Simulation summary

Within r2SCAN+rVV10, a shorted capacitor of wurtzite Al0.67Sc0.33N (0001) on Pt(111) and under W-ended WN(0001) (8 cation planes thick, ordered alloy with zigzag chains of the rarer cation, fcc Pt and NiAs-type WN strained to fit the film, abrupt single-domain model, polarized away from the top interface, at the interface that the polarization points away from) (remark: not checked against measurements) is found to have an areal density of contacts from the film's Sc to the electrode's W of 14.5 per nm², a shortest length of contacts from the film's Sc to the electrode's W of 2.71 Å and a mean length of contacts from the film's Sc to the electrode's W of 3.18 Å.